Computed values

sX-LDA gives the (10-10) surface plane of zinc lead fluoride ZnPbF<sub>6</sub> (R-3) (7.6 Å thick) (remark: doubtful: it includes the strain energy of another functional's geometry) a surface energy of 0.81 J/m2.
HSE06 gives Al2Zr2TeSe (P4mm) (remark: doubtful: it includes the strain energy of another functional's geometry) an energy of mixing from AlZrTe and AlZrSe in the P4/nmm structure of 15.11 meV/atom.